| formula | case | theory | remark | result |
|---|---|---|---|---|
| the aqueous equilibrium [Pt(C3H4N2)(H2O)3]²⁺ + C3H4N2 ⇌ [Pt(C3H4N2)2(H2O)2]²⁺ + H2O | ligand, in any protonation state: pyrazole | DLPNO-CCSD(T)/CBS//B3LYP-D4 plus ωB97M-V/SMD solvation with no outer waters | the same calculation in ωB97M-V/SMD missed its lab check; the method's mean absolute error on like measurements is 9.5 log units | log10 of the binding constant at 25 °C 13.6 |
| displacement of 2 H2O from aqueous [Fe(H2O)6]³⁺ by one C7H4O3²⁻ ion to form [Fe(C7H4O3)(H2O)4]⁺ | ligand, in any protonation state: salicylate | PBE0-D3(BJ)/SMD//B3LYP-D4 with no outer waters | the same calculation in ωB97M-V/SMD missed its lab check; the method's mean absolute error on like measurements is 10.0 log units | log10 of the binding constant at 25 °C 40.5 |
| the aqueous equilibrium [La(H2O)9]³⁺ + C10H12N2O8⁴⁻ ⇌ [La(C10H12N2O8)(H2O)3]⁻ + 6 H2O | ligand, in any protonation state: ethylenediaminetetraacetate | ωB97M-V/C-PCM//B3LYP-D4 with no outer waters | the same calculation in ωB97M-V/SMD missed its lab check | log10 of the binding constant at 25 °C 56.2 |
| the aqueous equilibrium [Ru(C2O4)(H2O)4] + C2O4²⁻ ⇌ [Ru(C2O4)2(H2O)2]²⁻ + 2 H2O | ligand, in any protonation state: oxalate | ωB97M-V/SMD//B3LYP-D4 with no outer waters | this method missed its lab check; the method's mean absolute error on like measurements is 9.3 log units | log10 of the binding constant at 25 °C 11.2; standard Gibbs energy of reaction at 25 °C -63.7 kJ/mol |
| aqueous equilibrium [Ag(C2O4)(H2O)2]⁻ + C2O4²⁻ ⇌ [Ag(C2O4)2(H2O)]³⁻ + H2O | ligand, in any protonation state: oxalate | PBE0-D3(BJ)/SMD//B3LYP-D4 with 12 explicit outer waters | the same calculation in ωB97M-V/SMD missed its lab check; the method's mean absolute error on like measurements is 3.3 log units | log10 of the binding constant at 25 °C -1.3 |
| aqueous equilibrium [Pd(SO4)(H2O)3] + SO4²⁻ ⇌ [Pd(SO4)2(H2O)2]²⁻ + H2O | ligand, in any protonation state: sulfate | ωB97M-V/SMD//B3LYP-D4 with no outer waters | this method missed its lab check; the method's mean absolute error on like measurements is 9.3 log units | log10 of the binding constant at 25 °C 9.4; standard Gibbs energy of reaction at 25 °C -53.8 kJ/mol |
| formation of [PdBr(H2O)3]⁺ from [Pd(H2O)4]²⁺ and Br⁻ in water with loss of H2O | - | PBE0-D3(BJ)/SMD//B3LYP-D4 with 12 explicit outer waters | the same calculation in ωB97M-V/SMD missed its lab check; the method's mean absolute error on like measurements is 3.3 log units; a structure keeps a stray imaginary mode | log10 of the binding constant at 25 °C 5.5 |
| the aqueous equilibrium [Pd(C2H7NO)(H2O)2]²⁺ + C2H7NO ⇌ [Pd(C2H7NO)2]²⁺ + 2 H2O | ligand, in any protonation state: ethanolamine | ωB97M-V/SMD//B3LYP-D4 with 12 explicit outer waters plus a DLPNO-CCSD(T) correction found without them | the same calculation in ωB97M-V/SMD missed its lab check; the method's mean absolute error on like measurements is 2.3 log units | log10 of the binding constant at 25 °C 13.0 |
| [Au(C3H4N2)(H2O)3]³⁺(aq) + C3H4N2(aq) ⇌ [Au(C3H4N2)2(H2O)2]³⁺(aq) + H2O | ligand, in any protonation state: pyrazole | ωB97M-V/SMD//B3LYP-D4 with no outer waters | this method missed its lab check; the method's mean absolute error on like measurements is 9.3 log units | log10 of the binding constant at 25 °C 14.3; standard Gibbs energy of reaction at 25 °C -81.6 kJ/mol |
| the aqueous equilibrium [Ti(H2O)6]³⁺ + NO3⁻ ⇌ [Ti(NO3)(H2O)5]²⁺ + H2O | ligand, in any protonation state: nitrate | r2SCAN-D4/SMD//B3LYP-D4 with 12 explicit outer waters | the same calculation in ωB97M-V/SMD missed its lab check; the method's mean absolute error on like measurements is 2.9 log units | log10 of the binding constant at 25 °C 3.1 |
| inner-sphere complex formation in water ([Bi(H2O)8]³⁺ + Br⁻ ⇌ [BiBr(H2O)7]²⁺ + H2O) | - | r2SCAN-D4/SMD//B3LYP-D4 with 12 explicit outer waters | the same calculation in ωB97M-V/SMD missed its lab check; the method's mean absolute error on like measurements is 2.9 log units | log10 of the binding constant at 25 °C -0.5 |
| [Sn(C2H4NO2)(H2O)2]⁺(aq) + C2H4NO2⁻(aq) ⇌ [Sn(C2H4NO2)2](aq) + 2 H2O | ligand, in any protonation state: glycinate | PBE0-D3(BJ)/SMD//B3LYP-D4 with 12 explicit outer waters | the same calculation in ωB97M-V/SMD missed its lab check; the method's mean absolute error on like measurements is 3.3 log units | log10 of the binding constant at 25 °C 5.1 |
| formation of [PtI(H2O)3]⁺ from [Pt(H2O)4]²⁺ and I⁻ in water with loss of H2O | - | ωB97M-V/SMD//B3LYP-D4 with 12 explicit outer waters | this method missed its lab check; the method's mean absolute error on like measurements is 2.5 log units | log10 of the binding constant at 25 °C 7.1; standard Gibbs energy of reaction at 25 °C -40.3 kJ/mol |
| [Co(H2O)6]²⁺ + C7H4O3²⁻ = [Co(C7H4O3)(H2O)4] + 2 H2O (aqueous) | ligand, in any protonation state: salicylate | ωB97M-V/C-PCM//B3LYP-D4 with no outer waters | the same calculation in ωB97M-V/SMD missed its lab check | log10 of the binding constant at 25 °C 25.4 |
| reaction [Au(C2H4O2)(OH)(H2O)2]²⁺ + C2H3O2⁻ ⇌ [Au(C2H3O2)2(H2O)2]⁺ + H2O in aqueous solution | ligand, in any protonation state: acetate | ωB97M-V/SMD//B3LYP-D4 with no outer waters | this method missed its lab check; the method's mean absolute error on like measurements is 9.3 log units | log10 of the binding constant at 25 °C 18.7; standard Gibbs energy of reaction at 25 °C -106.8 kJ/mol |
| binding of C2O4²⁻ to [Au(C2O4)(H2O)2]⁺ in water to give [Au(C2O4)2]⁻ and 2 H2O | ligand, in any protonation state: oxalate | r2SCAN-D4/SMD//B3LYP-D4 with 12 explicit outer waters | the same calculation in ωB97M-V/SMD missed its lab check; the method's mean absolute error on like measurements is 2.9 log units | log10 of the binding constant at 25 °C 7.3 |
| [VO(H2O)5]²⁺ + C2O4²⁻ = [VO(C2O4)(H2O)3] + 2 H2O (aqueous) | ligand, in any protonation state: oxalate | ωB97M-V/SMD//B3LYP-D4 with no outer waters | this method missed its lab check; the method's mean absolute error on like measurements is 9.3 log units | log10 of the binding constant at 25 °C 21.8; standard Gibbs energy of reaction at 25 °C -124.2 kJ/mol |
| [Fe(H2O)6]³⁺(aq) + C7H6N2(aq) ⇌ [Fe(C7H6N2)(H2O)5]³⁺(aq) + H2O | ligand, in any protonation state: benzimidazole | r2SCAN-D4/SMD//B3LYP-D4 with 12 explicit outer waters | the same calculation in ωB97M-V/SMD missed its lab check; the method's mean absolute error on like measurements is 2.9 log units | log10 of the binding constant at 25 °C 4.9 |
| complexation of [Bi(H2O)8]³⁺ by C10H12N2O8⁴⁻ in aqueous solution, forming [Bi(C10H12N2O8)(H2O)2]⁻ and releasing 6 H2O | ligand, in any protonation state: ethylenediaminetetraacetate | PBE0-D3(BJ)/SMD//B3LYP-D4 with no outer waters | the same calculation in ωB97M-V/SMD missed its lab check; the method's mean absolute error on like measurements is 10.0 log units | log10 of the binding constant at 25 °C 59.6 |
| reaction [Cu(H2O)6]²⁺ + C6H6NO6³⁻ ⇌ [Cu(C6H6NO6)(H2O)2]⁻ + 4 H2O in aqueous solution | ligand, in any protonation state: nitrilotriacetate | PBE0-D3(BJ)/SMD//B3LYP-D4 with no outer waters | the same calculation in ωB97M-V/SMD missed its lab check; the method's mean absolute error on like measurements is 10.0 log units | log10 of the binding constant at 25 °C 35.8 |
| reaction of [Cu(H2O)6]²⁺ with C7H6N2 in water to give [Cu(C7H6N2)(H2O)5]²⁺ and H2O | ligand, in any protonation state: benzimidazole | PBE0-D3(BJ)/SMD//B3LYP-D4 with no outer waters | the same calculation in ωB97M-V/SMD missed its lab check; the method's mean absolute error on like measurements is 10.0 log units | log10 of the binding constant at 25 °C 5.5 |
| aqueous equilibrium [Y(C3H2O4)(H2O)5]⁺ + C3H2O4²⁻ ⇌ [Y(C3H2O4)2(H2O)5]⁻ | ligand, in any protonation state: malonate | PBE0-D3(BJ)/SMD//B3LYP-D4 with no outer waters | the same calculation in ωB97M-V/SMD missed its lab check; the method's mean absolute error on like measurements is 10.0 log units | log10 of the binding constant at 25 °C 8.6 |
| ligand substitution [Hg(NH2OH)(H2O)5]²⁺ + NH2OH ⇄ [Hg(NH2OH)2(H2O)3]²⁺ + 2 H2O in aqueous medium | ligand, in any protonation state: hydroxylamine | PBE0-D3(BJ)/SMD//B3LYP-D4 with no outer waters | the same calculation in ωB97M-V/SMD missed its lab check; the method's mean absolute error on like measurements is 10.0 log units | log10 of the binding constant at 25 °C 10.3 |
| reaction [Ru(C2H3O2)(H2O)5]⁺ + C2H3O2⁻ ⇌ [Ru(C2H3O2)2(H2O)4] + H2O in water | ligand, in any protonation state: acetate | PBE0-D3(BJ)/SMD//B3LYP-D4 with 12 explicit outer waters | the same calculation in ωB97M-V/SMD missed its lab check; the method's mean absolute error on like measurements is 3.3 log units | log10 of the binding constant at 25 °C 4.5 |
| the aqueous equilibrium [Bi(C6H4O2)(H2O)3]⁺ + C6H4O2²⁻ ⇌ [Bi(C6H4O2)2]⁻ + 3 H2O | ligand, in any protonation state: catecholate | LC-ωPBE-D3(BJ)/SMD//B3LYP-D4 with no outer waters | the same calculation in ωB97M-V/SMD missed its lab check; the method's mean absolute error on like measurements is 10.4 log units | log10 of the binding constant at 25 °C 32.5 |
| reaction [Cr(CH3N5)(OH)(H2O)4]²⁺ + CH2N5⁻ ⇌ [Cr(CH3N5)2(OH)2(H2O)2]⁺ + H2O in aqueous solution | ligand, in any protonation state: 5-aminotetrazolate | ωB97M-V/SMD//B3LYP-D4 with no outer waters | this method missed its lab check; the method's mean absolute error on like measurements is 9.3 log units | log10 of the binding constant at 25 °C 9.0; standard Gibbs energy of reaction at 25 °C -51.2 kJ/mol |
| formation of [Cd(C10H12N2O8)(H2O)]²⁻ and 6 H2O from aqueous [Cd(H2O)7]²⁺ and C10H12N2O8⁴⁻ | ligand, in any protonation state: ethylenediaminetetraacetate | PBE0-D3(BJ)/SMD//B3LYP-D4 with 12 explicit outer waters | the same calculation in ωB97M-V/SMD missed its lab check; the method's mean absolute error on like measurements is 3.3 log units | log10 of the binding constant at 25 °C 32.5 |
| the aqueous equilibrium [Au(C2H3O2)(H2O)] + C2H3O2⁻ ⇌ [Au(C2H3O2)2]⁻ + H2O | ligand, in any protonation state: acetate | ωB97M-V/C-PCM//B3LYP-D4 with no outer waters | the same calculation in ωB97M-V/SMD missed its lab check | log10 of the binding constant at 25 °C 10.5 |
| [Cu(C5H7O2)(H2O)4]⁺(aq) + C5H7O2⁻(aq) ⇌ [Cu(C5H7O2)2(H2O)2](aq) + 2 H2O | ligand, in any protonation state: acetylacetonate | ωB97M-V/SMD//B3LYP-D4 with no outer waters | this method missed its lab check; the method's mean absolute error on like measurements is 9.3 log units | log10 of the binding constant at 25 °C 14.0; standard Gibbs energy of reaction at 25 °C -79.7 kJ/mol |
| reaction [Fe(H2O)6]³⁺ + C4H13N3 ⇌ [Fe(C4H14N3)(OH)(H2O)3]³⁺ + 2 H2O in aqueous solution | ligand, in any protonation state: diethylenetriamine | ωB97M-V/SMD//B3LYP-D4 with 12 explicit outer waters | this method missed its lab check; the method's mean absolute error on like measurements is 2.5 log units | log10 of the binding constant at 25 °C 15.4; standard Gibbs energy of reaction at 25 °C -88.1 kJ/mol |
| solution-phase equilibrium C7H5N2⁻ + [Co(H2O)6]²⁺ ⇌ [Co(C7H6N2)(OH)(H2O)3]⁺ + 2 H2O (solvent: water) | ligand, in any protonation state: benzimidazole | ωB97M-V/SMD//B3LYP-D4 with no outer waters | this method missed its lab check; the method's mean absolute error on like measurements is 9.3 log units | log10 of the binding constant at 25 °C 9.1; standard Gibbs energy of reaction at 25 °C -52.0 kJ/mol |
| aqueous Br⁻ association ([Cd(H2O)7]²⁺ + Br⁻ = [CdBr(H2O)5]⁺ + 2 H2O) | - | ωB97M-V/SMD//B3LYP-D4 with 12 explicit outer waters | this method missed its lab check; the method's mean absolute error on like measurements is 2.5 log units | log10 of the binding constant at 25 °C 2.5; standard Gibbs energy of reaction at 25 °C -14.2 kJ/mol |